First-principles data

Q: What does r²SCAN give for orthorhombic SrScO(BO3) [Pnma]?
A: The centroid of the Sr-projected phonon DOS is 152 cm-1, the centroid of the Sc-projected phonon DOS is 268 cm-1, the centroid of the B-projected phonon DOS is 891 cm-1 and the centroid of the O-projected phonon DOS is 459 cm-1.

Q: What does r²SCAN+U give for hexagonal Ba3NiSb2O9 [P6_3/mmc]?
A: The centroid of the Ba-projected phonon DOS is 99 cm-1, the centroid of the Ni-projected phonon DOS is 201 cm-1, the centroid of the Sb-projected phonon DOS is 243 cm-1 and the centroid of the O-projected phonon DOS is 393 cm-1.

Q: What does r²SCAN+rVV10 give for monoclinic GePO3F [P2_1/c]?
A: The centroid of the Ge-projected phonon DOS is 174 cm-1, the centroid of the P-projected phonon DOS is 646 cm-1, the centroid of the O-projected phonon DOS is 507 cm-1 and the centroid of the F-projected phonon DOS is 366 cm-1.

Q: What does r²SCAN give for monoclinic CuInMo2O8 (copper indium molybdenum oxide) [C2/c]?
A: The centroid of the Cu-projected phonon DOS is 135 cm-1, the centroid of the In-projected phonon DOS is 161 cm-1, the centroid of the Mo-projected phonon DOS is 268 cm-1 and the centroid of the O-projected phonon DOS is 444 cm-1.

Task: estimate the r²SCAN result for trigonal potassium nickel(IV) periodate (KNiIO6) [P312].
Answer: centroid of the K-projected phonon DOS 125 cm-1, centroid of the Ni-projected phonon DOS 363 cm-1, centroid of the I-projected phonon DOS 263 cm-1 and centroid of the O-projected phonon DOS 476 cm-1

Task: estimate the r²SCAN+rVV10 result for TlGaI4 [P21/c].
Answer: centroid of the Tl-projected phonon DOS 36 cm-1, centroid of the Ga-projected phonon DOS 172 cm-1 and centroid of the I-projected phonon DOS 73 cm-1

Task: estimate the r²SCAN result for Heusler Ni2HfGa.
Answer: centroid of the Ni-projected phonon DOS 143 cm-1, centroid of the Hf-projected phonon DOS 127 cm-1 and centroid of the Ga-projected phonon DOS 165 cm-1

Q: What does r²SCAN+rVV10 give for rhombohedral SbAsTeSe2 [R3m]?
A: The centroid of the Sb-projected phonon DOS is 94 cm-1, the centroid of the As-projected phonon DOS is 113 cm-1, the centroid of the Te-projected phonon DOS is 97 cm-1 and the centroid of the Se-projected phonon DOS is 117 cm-1.

Task: estimate the r²SCAN+rVV10 result for orthorhombic Na3BaSr2Sb3 (sodium barium strontium antimonide) [Amm2].
Answer: centroid of the Na-projected phonon DOS 158 cm-1, centroid of the Ba-projected phonon DOS 79 cm-1, centroid of the Sr-projected phonon DOS 96 cm-1 and centroid of the Sb-projected phonon DOS 90 cm-1

Q: What does r²SCAN+rVV10 give for orthorhombic Sb2O2(SO4) [P2_12_12]?
A: The centroid of the Sb-projected phonon DOS is 151 cm-1, the centroid of the S-projected phonon DOS is 674 cm-1 and the centroid of the O-projected phonon DOS is 475 cm-1.

Task: estimate the r²SCAN result for cubic Dy-Pd-Bi compound DyPdBi [F-43m].
Answer: centroid of the Dy-projected phonon DOS 105 cm-1, centroid of the Pd-projected phonon DOS 116 cm-1 and centroid of the Bi-projected phonon DOS 95 cm-1

Task: estimate the r²SCAN+rVV10 result for monoclinic Cu2HgSiTe3Se [Cm].
Answer: mean vibrational frequency 142 cm-1, equivalent Debye temperature for the first phonon frequency moment 271 K, largest phonon DOS gap 132 cm-1, ZPVE 26.3 meV per atom and gravimetric heat capacity at constant volume (298 K) 0.232 kJ/(kg K)

Task: estimate the r²SCAN+rVV10 result for tetragonal ZnInGaTe4 (zinc indium gallium telluride) [I-4].
Answer: centroid of the Zn-projected phonon DOS 133 cm-1, centroid of the In-projected phonon DOS 118 cm-1, centroid of the Ga-projected phonon DOS 161 cm-1 and centroid of the Te-projected phonon DOS 107 cm-1

Task: estimate the r²SCAN result for rhombohedral Sn3PS4F3 [R3].
Answer: centroid of the Sn-projected phonon DOS 105 cm-1, centroid of the P-projected phonon DOS 401 cm-1, centroid of the S-projected phonon DOS 231 cm-1 and centroid of the F-projected phonon DOS 222 cm-1

Q: What does r²SCAN give for ZnSiAsP [Cc]?
A: The centroid of the Zn-projected phonon DOS is 154 cm-1, the centroid of the Si-projected phonon DOS is 350 cm-1, the centroid of the As-projected phonon DOS is 187 cm-1 and the centroid of the P-projected phonon DOS is 314 cm-1.

Task: estimate the r²SCAN result for cubic Ca6Sn2NH [Fm-3m].
Answer: centroid of the Ca-projected phonon DOS 172 cm-1, centroid of the Sn-projected phonon DOS 92 cm-1, centroid of the N-projected phonon DOS 410 cm-1 and centroid of the H-projected phonon DOS 726 cm-1

Q: What does r²SCAN+rVV10 give for orthorhombic zinc hypophosphite (Zn(H2PO2)2) [Pmma]?
A: The centroid of the Zn-projected phonon DOS is 171 cm-1, the centroid of the H-projected phonon DOS is 1382 cm-1, the centroid of the P-projected phonon DOS is 494 cm-1 and the centroid of the O-projected phonon DOS is 469 cm-1.

Task: estimate the r²SCAN+U result for farringtonite-type cobalt(II) phosphate.
Answer: centroid of the Co-projected phonon DOS 206 cm-1, centroid of the P-projected phonon DOS 641 cm-1 and centroid of the O-projected phonon DOS 514 cm-1

Task: estimate the r²SCAN+rVV10 result for monoclinic Rb3InS3 (rubidium indium sulfide) [C2/m].
Answer: centroid of the Rb-projected phonon DOS 72 cm-1, centroid of the In-projected phonon DOS 130 cm-1 and centroid of the S-projected phonon DOS 192 cm-1

Task: estimate the r²SCAN result for monoclinic Ca2VO3(AsO4) [Cm].
Answer: centroid of the Ca-projected phonon DOS 219 cm-1, centroid of the V-projected phonon DOS 421 cm-1, centroid of the As-projected phonon DOS 329 cm-1 and centroid of the O-projected phonon DOS 437 cm-1

Task: estimate the r²SCAN+U result for GdVO3 [Pnma].
Answer: centroid of the Gd-projected phonon DOS 131 cm-1, centroid of the V-projected phonon DOS 307 cm-1 and centroid of the O-projected phonon DOS 426 cm-1

Q: What does r²SCAN give for delafossite EuCuO2?
A: The mean vibrational frequency is 274 cm-1, the equivalent Debye temperature for the first phonon frequency moment is 525 K, the largest phonon DOS gap is 186 cm-1, the ZPVE is 50.9 meV per atom and the gravimetric heat capacity at constant volume (298 K) is 0.337 kJ/(kg K).

Task: estimate the r²SCAN+rVV10 result for rhombohedral RhTe6Br3 [R-3c].
Answer: centroid of the Rh-projected phonon DOS 183 cm-1, centroid of the Te-projected phonon DOS 116 cm-1 and centroid of the Br-projected phonon DOS 83 cm-1

Q: What does r²SCAN+U give for CoTiTeO6 [P-31c]?
A: The centroid of the Co-projected phonon DOS is 168 cm-1, the centroid of the Ti-projected phonon DOS is 308 cm-1, the centroid of the Te-projected phonon DOS is 247 cm-1 and the centroid of the O-projected phonon DOS is 471 cm-1.